DFT results

ScNb2Mn3 (P4/mmm) / DFT-LDA (remark: doubtful: the result may owe much to the strain of another method's geometry) / net magnetic moment μ 0.22 μ_B/atom
YOsH6 (R-3m) / HSE06 hybrid DFT / net magnetic moment μ 0.12 μ_B/atom
NiPt (R-3m), +1.5% biaxial strain in the (10-10) plane / DFT-LDA / net magnetic moment μ 0.48 μ_B/atom [experiment: unstrained NiPt (disordered, Fm-3m): saturation moment per atom 0.25 μB (disordered, vibrating sample magnetometer)]
Cr3Ga (Fm-3m) / HSE12 / net magnetic moment μ 0.82 μ_B/atom
Fe2Pd7 (Fmmm) / r2SCAN meta-GGA / net magnetic moment μ 1.01 μ_B/atom
Mg2Co3As (R-3m) / DFT (PBEsol) / net magnetic moment μ 0.33 μ_B/atom
Ca2MnO3 (Immm), cell parameters taken from Ca2CuO3 / HSE06 hybrid DFT / net magnetic moment μ 0.60 μ_B/atom
CrFe4Co (F-43m), cell parameters taken from CrFe4Pd / r2SCAN meta-GGA / net magnetic moment μ 2.62 μ_B/atom
Mn4Ru2Al3Ga3 (I4/mmm) / LDA (VWN) / net magnetic moment μ 0.77 μ_B/atom
NaRhF6 (R-3) / LDA+U / net magnetic moment μ 0.25 μ_B/atom
Cs2BaMnBr6 (P-3m1) / r2SCAN+rVV10 / net magnetic moment μ 0.50 μ_B/atom
Ta2Fe3Ni (R-3m) / r2SCAN meta-GGA / net magnetic moment μ 0.62 μ_B/atom
LaMnGe (P4/nmm) / PBEsol+SOC / net magnetic moment μ 0.61 μ_B/atom
Co2RuSi2 (I4/mmm), under biaxial strain of +2% in the (001) plane, other dimensions fixed / r2SCAN meta-GGA / net magnetic moment μ 0.36 μ_B/atom
VSSe (P3m1) / rVV10 / net magnetic moment μ 0.29 μ_B/atom
FePd2Pt (P4/mmm) / HSE12 / net magnetic moment μ 1.23 μ_B/atom